DFT results

BaCaMgF6 [P-31c], (10-10) surface, ending in Ca (out of CaMg) over 2 F, 2 F, Mg (out of CaMg) and 2 F, from the bulk band edges
functional: DFT-r2SCAN
electron affinity (EA): -0.10 eV

(01$\bar{1}$5)-oriented ordered Sn$_{0.125}$Ge$_{0.875}$Te surface [R3m, #160], 4 Te termination above 4 Ge, from the bulk band edges
functional: r²SCAN+rVV10
electron affinity (EA): 4.09 eV

(10$\bar{1}$4)-oriented InGeTe$_{3}$ surface [R$\bar{3}$, #148], Te termination above InTe and Ge, from the bulk band edges
functional: r²SCAN+rVV10
electron affinity (EA): 4.62 eV

Ca3Ga3TaSi2O14 [P321], (10-10) surface, ending in O over Ca, from the bulk band edges
functional: DFT-r2SCAN
electron affinity (EA): 3.22 eV

(112)-oriented LaY(AsO$_{4}$)$_{2}$ surface [I$\bar{4}$, #82], O termination above 2 O, from the bulk band edges
functional: DFT-r2SCAN
electron affinity (EA): 2.78 eV

(011)-oriented K$_{2}$PtTe$_{2}$ surface [Immm, #71], K termination above Te, from the bulk band edges
functional: r²SCAN+rVV10
electron affinity (EA): 2.57 eV

(001)-oriented EuGeS$_{3}$ surface [P$\bar{1}$, #2], 3 S termination above Eu, from the bulk band edges
functional: r²SCAN+rVV10
electron affinity (EA): 3.53 eV

(11$\bar{2}$0)-oriented VSiF$_{6}$ surface [R$\bar{3}$, #148], F termination above F and F, from the bulk band edges
functional: r²SCAN+U
electron affinity (EA): 2.07 eV